With HSEsol, we obtain for CdAs$_2$ (I4$_1$22, no. 98) (+1.6% (100) biaxial strain, out-of-plane dimension fixed) a calculated smallest direct gap of 1.364 eV. Calculations on CO$_2$ (R-3c, no. 167) (pressurized to 3 GPa) with rVV10 yield a lowest optical phonon at the zone centre (negative if imaginary) of 53.25 cm⁻¹. Calculations on LiAlO$_2$ (I-42d, no. 122) (atomic ordering with I-4 symmetry) with hybrid DFT (HSE06) yield a lattice constant a of 6.235 Å, a lattice constant b of 6.235 Å, a lattice constant c of 8.317 Å, a density of 2.708 g/cm³ and a mean distance to the nearest neighbour of 1.823 Å. As measured, LiAlO2 (phase not stated) has a density of 2.55 g/cm³. With MACE-MPA-0 (machine-learned potential), we obtain for Rb2CdGeTe4 (I-42m) an elastic constant C44 of 0.64 GPa and a Poisson's ratio (Hill average) of 0.374.